Calculated properties

Crystal & Space group & System & Functional & Volume [Å³/atom] \\
\hline
Co3PdB2 & Fmm2 & no spin & DFT (PBEsol) & 9 \\